We ran r2SCAN meta-GGA on an O atom (bonded to 1 In, 1 Ga and 2 Zn; 3.10 Å from the defect) at interstitial H (charge +1; as a hydroxyl; nearest metals Ga at 2.3 Å, Ga at 2.5 Å, In at 3.2 Å, Ga at 3.4 Å and In at 3.5 Å) in amorphous InGaZnO4 cooled from the melt at 270 K/ps (remark: not checked against measurements; a learned potential made the glass; includes a lasting rearrangement of the glass; without the cell's charged background, about 0.2 eV higher per unit of positive charge; with the core hole its sign may differ) and found that its initial-state O 1s binding energy relative to the average for oxygen in the defect-free film is 0.31 eV and its initial-state O 1s core-level shift (CLS) from the same atom's binding energy in the pristine structure is 0.10 eV.